DFT results

We ran r²SCAN on orthorhombic SrCaPt2Mg [Imm2] and found that its formation energy is -0.87 eV per atom. When trigonal Zr2PtS6 [P-3m1] (+3% uniaxial strain along [1-100]) is calculated with r2SCAN+D3(BJ), the volume is 21.6 Å³ per atom. When HgZn7S6Te2 [P3m1] (+3% biaxial strain in the (0001) plane) is calculated with GGA-PBEsol, the calculated smallest direct gap is 0.150 eV. When monoclinic Sr2SiS4 [P21/m] is calculated with GGA-PBEsol, the lowest optical phonon at the zone centre (negative if imaginary) is -30.41 cm⁻¹. We ran BEEF-vdW on orthorhombic WSi2C3 [Imm2] (+1.5% uniaxial strain along [001]) and found that its density of states within about 0.2 eV of the Fermi level is 0.421 states/eV per atom, its energy relative to the unstrained cell is 1.797 meV/atom and its uniaxial stress, positive in tension is 3.488 GPa. When MnWPt10 [C2/m] is calculated with r²SCAN (remark: not the ground state), the formation energy is -0.30 eV per atom. We ran GGA-PBEsol on orthorhombic MgCdSe2 [Pmmn] and found that its volume is 21.4 Å³ per atom. We ran r²SCAN on orthorhombic MgZr2In [Fmmm] and found that its density of states within about 0.4 eV of the Fermi level is 0.842 states/eV per atom and its highest zone-centre vibration of the computed cell is 277.5 cm⁻¹.